First-principles data

- clean Mo(110), reaction Mo(NtBu)2(NMe2)2 → Mo(NtBu)(NMe2)2* + NtBu* (Mo(NtBu)2(NMe2)2 = bis(tert-butylimido)bis(dimethylamido)molybdenum) at a full inhibitor layer of 3-hexyne (bound by hexyne → C6H9* + ½ H2; 3.3 per nm²), less one molecule per cell,, supercell area 1.54 nm², p_gas = 10 Pa: transition-state theory on optB88-vdW//r2SCAN+rVV10 (remark: not checked against measurements; a higher saddle may lie on the way; from a constrained structure, not a true saddle; the inhibitors move aside, over an unknown barrier; with estimated vibrations) log10 of the surface reaction rate constant relative to the adsorbed state, k in s⁻¹, T = 250 °C -22.8
- amorphous HfO2 with 6.7 OH per nm², reaction O-[C4H12NSi]* + Hf(NEtMe)4 → O-Hf(NEtMe)3* + [C4H12NSi]NEtMe (Hf(NEtMe)4 = tetrakis(ethylmethylamido)hafnium) at a full inhibitor layer of bis(dimethylamino)dimethylsilane (bound by SiMe2(NMe2)2 + H* → SiC4H12N* + C2H7N; 1.7 per nm²), 1.19 nm² cell, gas at 10 Pa: transition-state theory on ωB97M-V//r2SCAN+rVV10 (remark: not checked against measurements; a higher saddle may lie on the way; from a constrained structure, not a true saddle; one patch of a glass that a learned potential made; other bonds change too; the true top may be higher; with estimated vibrations) log10 of the surface reaction rate constant relative to the adsorbed state, k in s⁻¹, T = 250 °C -7.1
- amorphous TiO2 with 4.1 OH/nm², reaction [C5H5N]H* + Ru(EtCp)2 → [C5H5N]Ru(EtCp)* + EtCpH (Ru(EtCp)2 = bis(ethylcyclopentadienyl)ruthenium) at a full inhibitor layer of pyridine (bound by pyridine + H* → C5H6N*; 1.4 per nm²), supercell area 1.46 nm², p_gas = 10 Pa: transition-state theory on rev-vdW-DF2//r2SCAN+rVV10 (remark: not checked against measurements; one patch of a glass that a learned potential made; the reference layer relaxed to a lower form; with estimated vibrations) log10 of the surface reaction rate constant relative to the adsorbed state, k in s⁻¹, T = 250 °C -11.5
- amorphous SiO2 with 4.1 OH/nm², reaction [C2H3O2]* + Ta(NMe2)5 → NMe2* + [C2H3O2]Ta(NMe2)4 (Ta(NMe2)5 = pentakis(dimethylamido)tantalum) at a full inhibitor layer of acetic acid (bound by AcOH + OH* → C2H3O2* + H2O; 3.4 per nm²), less one molecule per cell,, supercell area 1.45 nm², p_gas = 10 Pa: transition-state theory on ωB97M-V//r2SCAN+rVV10 (remark: not checked against measurements; an unconfirmed saddle; one patch of a glass that a learned potential made; the slab has a lower form; with estimated vibrations) log10 of the surface reaction rate constant relative to the adsorbed state, k in s⁻¹, T = 250 °C 0.7
- a-Si3N4 slab terminated by NH2 (4.3 nm⁻²) and NH (4.3 nm⁻²), reaction [C11H19O2]* + Ru(EtCp)2 → EtCp* + [C11H19O2]Ru(EtCp) (Ru(EtCp)2 = bis(ethylcyclopentadienyl)ruthenium) at a full inhibitor layer of 2,2,6,6-tetramethyl-3,5-heptanedione (enol) (bound by Hthd + NH2* → C11H19O2* + NH3; 1.7 per nm²), less one molecule per cell,, supercell area 1.16 nm², p_gas = 10 Pa: transition-state theory on HSE06-D3(BJ)//r2SCAN+rVV10 (remark: not checked against measurements; crowded by its periodic images; from a constrained structure, not a true saddle; its edge-sharing tetrahedra may be unusually reactive; one patch of a glass that a learned potential made; the reference layer relaxed to a lower form; the slab has a lower form; with estimated vibrations) log10 of the surface reaction rate constant relative to the adsorbed state, k in s⁻¹, T = 250 °C -61.0
- clean W(110), reaction HfCp(NMe2)3 → Hf(C5H5)(NMe2)2* + NMe2* (HfCp(NMe2)3 = (cyclopentadienyl)tris(dimethylamido)hafnium) at a full inhibitor layer of 1-hexyne (bound by BuCCH → C6H9* + ½ H2; 5.4 per nm²), supercell area 1.48 nm², p_gas = 10 Pa: transition-state theory on optB88-vdW//r2SCAN+rVV10 (remark: not checked against measurements; from a constrained structure, not a true saddle; with estimated vibrations) log10 of the surface reaction rate constant relative to the adsorbed state, k in s⁻¹, T = 250 °C -86.3
- clean Cu(111), reaction SiMe3(NEt2) → SiMe3* + NEt2* (SiMe3(NEt2) = (diethylamino)trimethylsilane), supercell area 0.88 nm², p_gas = 10 Pa: transition-state theory on optB88-vdW//r2SCAN+rVV10 (remark: r2SCAN+rVV10 missed its lab check on sticking probabilities; crowded by its periodic images; with estimated vibrations) log10 of the surface reaction rate constant relative to the adsorbed state, k in s⁻¹, T = 250 °C -6.7
- amorphous Al2O3 with 7.2 OH/nm², reaction Mo(CO)6 → Mo(CO)5* + CO at a full inhibitor layer of methanethiol (bound by MeSH + OH* → CH3S* + H2O; 4.5 per nm²), less one molecule per cell,, supercell area 1.11 nm², p_gas = 10 Pa: transition-state theory on optB88-vdW//r2SCAN+rVV10 (remark: not checked against measurements; from a constrained structure, not a true saddle; one patch of a glass that a learned potential made; the slab has a lower form; with estimated vibrations) log10 of the surface reaction rate constant relative to the adsorbed state, k in s⁻¹, T = 250 °C -10.7
- clean Ru(0001), reaction [CH3S]* + HfCp(NMe2)3 → NMe2* + [CH3S]Hf(C5H5)(NMe2)2 (HfCp(NMe2)3 = (cyclopentadienyl)tris(dimethylamido)hafnium) at a full inhibitor layer of methanethiol (bound by MeSH → CH3S* + ½ H2; 6.3 per nm²), supercell area 1.57 nm², p_gas = 10 Pa: transition-state theory on optB88-vdW//r2SCAN+rVV10 (remark: not checked against measurements; from a constrained structure, not a true saddle; with estimated vibrations) log10 of the surface reaction rate constant relative to the adsorbed state, k in s⁻¹, T = 250 °C -22.8
- amorphous Ta2O5 with 4.7 OH per nm², reaction EtOH → OEt* + H* (by O-H scission; EtOH = ethanol), 1.27 nm² cell, gas at 10 Pa: transition-state theory on HSE06-D3(BJ)//r2SCAN+rVV10 (remark: r2SCAN+rVV10 missed its lab check on sticking probabilities; a lower path may exist; one patch of a glass that a learned potential made; the slab has a lower form; with estimated vibrations) log10 of the surface reaction rate constant relative to the adsorbed state, k in s⁻¹, T = 250 °C 6.1
- clean (100) surface of TiN, reaction Ru(EtCp)(dmpd) → Ru(EtCp)* + dmpd* (Ru(EtCp)(dmpd) = (2,4-dimethylpentadienyl)(ethylcyclopentadienyl)ruthenium) at a full inhibitor layer of acetic acid (bound by AcOH → C2H3O2* + ½ H2; 5.6 per nm²), supercell area 1.78 nm², p_gas = 10 Pa: transition-state theory on optB88-vdW//r2SCAN+rVV10 (remark: not checked against measurements; from a constrained structure, not a true saddle; its electronic state is in doubt; with estimated vibrations) log10 of the surface reaction rate constant relative to the adsorbed state, k in s⁻¹, T = 250 °C -54.3
- H/Si0.5Ge0.5(100)-(2×1) (two H per dimer, one on each atom), reaction Ge2H6 → GeH3* + GeH3* (opening one of the surface's Si-Ge bonds), supercell area 1.22 nm², p_gas = 10 Pa: transition-state theory on rev-vdW-DF2//r2SCAN+rVV10 (remark: this method missed its lab check on sticking probabilities; a lower path may exist; one random arrangement of the alloy; with estimated vibrations) log10 of the surface reaction rate constant relative to the adsorbed state, k in s⁻¹, T = 250 °C -8.9
- amorphous WO3 with 4.1 OH per nm² (a model of tungsten's native oxide), reaction HfCp2Me2 → Hf(C5H5)2Me* + Me* (HfCp2Me2 = bis(cyclopentadienyl)dimethylhafnium), 1.46 nm² cell, gas at 10 Pa: transition-state theory on HSE06-D3(BJ)//r2SCAN+rVV10 (remark: r2SCAN+rVV10 missed its lab check on sticking probabilities; one patch of a glass that a learned potential made; with estimated vibrations) log10 of the surface reaction rate constant relative to the adsorbed state, k in s⁻¹, T = 250 °C 8.3
- OH-terminated wz-CoO(0001), 5.7 bridge-bonded OH per nm², a model for cobalt's native oxide, reaction MoCl5 → MoCl5* (between the inhibitors) at a full inhibitor layer of acetic acid (bound by AcOH + OH* → C2H3O2* + H2O; 5.7 per nm²), less one molecule per cell,, supercell area 1.40 nm², p_gas = 10 Pa: transition-state theory on HSE06-D3(BJ)//r2SCAN+rVV10 (remark: not checked against measurements; from a constrained structure, not a true saddle; its electronic state is in doubt; the top may be a constrained point on the way into the layer; with estimated vibrations) log10 of the surface reaction rate constant relative to the adsorbed state, k in s⁻¹, T = 400 °C 9.2